First-principles data

HSE06-D3(BJ)//r2SCAN+rVV10 gives the reaction O-H* + Ru(EtCp)2 → O-Ru(EtCp)* + EtCpH (Ru(EtCp)2 = bis(ethylcyclopentadienyl)ruthenium) at a full inhibitor layer of butanoic acid (bound by nPrCOOH + OH* → C4H7O2* + H2O; 0.7 per nm²) on SiOCH model surface of methylated a-SiO2 (2.8 Si-CH3/nm², 1.4 OH/nm²) (slab cell with a surface area of 1.45 nm²) (remark: not checked against measurements; one patch of a glass that a learned potential made; the slab may have a lower form) an ETS relative to the separated reactants of 1.87 eV, an activation barrier from the adsorbed state of 2.65 eV, a transition-state destabilization by the inhibitor (positive if raised), inhibited minus uninhibited surface at their respective best sites of 0.63 eV, a reaction energy before product desorption, relative to the separated reactants of 1.18 eV and an overall reaction energy, separated reactants to separated products of 2.50 eV.